Computed values

HSE06 run on Sr3SiO5 (P4/ncc), Ge substituting for O (4-fold site), 1 in 20 finished: substitution energy E_sub = 8.3 eV
r²SCAN run on Y3Ge2(101) slab (P4/mbm, #127), 3.7 Å slab finished: density of states within about 0.2 eV of the Fermi energy = 0.949 states/eV per atom
HSE06+D3(BJ) run on ordered Hf0.2Ti0.8Se1.6Te0.4 (P-3m1, #164), neutral H_i, 45-site supercell, all Δμ = 0 relative to the elemental phases (remark: doubtful: it includes the strain energy of another functional's geometry) finished: E_f = 0.3 eV
r²SCAN run on Sc6RuCo (I4/mmm), (100) surface, 11.1 Å film finished: density of states within about 0.2 eV of the Fermi energy = 0.784 states/eV per atom, spin polarisation near the Fermi level = 27.52 %, largest atomic spin magnetic moment = 1.480 μ_B
LDA run on Mg6TiO8 (Fm-3m, #225), Sb_Mg, substitution level 1/24 finished: largest atomic spin magnetic moment = 0.280 μ_B
PBEsol run on Ca3MgIn12 (P4/mmm, #123), neutral V_Ca (site 1 of 2), 32-atom host supercell finished: density of states within about 0.4 eV of the Fermi energy = 0.499 states/eV per atom
rVV10 run on hexagonal GeSb4Te7 (P-3m1), Pd substituting for Ge, 1 in 4 finished: calculated largest energy gap near the Fermi level = 0.241 eV, calculated E_LUMO − E_HOMO = 0.000 eV [lab value: GeSb4Te7 (amorphous): optical gap 0.5 eV (film, optical transmission)]
MACE-MPA-0 (machine-learned potential) run on ordered InTa0.75Nb0.25O4 (C2, #5) finished: V/N = 13 Å^3/atom
PET-MAD-S 1.6 (machine-learned potential) run on ZrRh5P (P4/mmm, #123), neutral H_i, 28-site supercell, all Δμ = 0 relative to the elemental phases finished: E_f = -0.2 eV
PBEsol run on Rb2TlP (Amm2) finished: shear modulus (VRH average) = 7.32 GPa, Young's modulus E in the Hill approximation = 19.14 GPa, Poisson's ratio (Hill) = 0.308, polycrystalline P-wave velocity = 2.401 km/s, speed of sound (shear waves, polycrystal) = 1.265 km/s, θD from the mean sound velocity = 126.5 K
MS0 run on Hf2CN (R3m), Si substituting for C, 1 in 7 finished: density of states within about 0.4 eV of the Fermi energy = 0.303 states/eV per atom
r²SCAN run on Cu2ZnSnS4 (I-42m, #121), Ru_Zn, substitution level 1/5 finished: substitution energy E_sub = 2.8 eV